Computed values

crystal & case & functional & remark & nuclear quadrupole coupling constant C_Q of ¹⁷O [MHz] \\
\hline
a-InGaZnO$_{4}$ & O atom (bonded to 2 Ga and 1 Zn at 1.82 to 2.06 Å), defect-free, quenched sample 4 & LAK on r²SCAN geometries & such values missed their lab check; a learned potential made the glass & 4.68 \\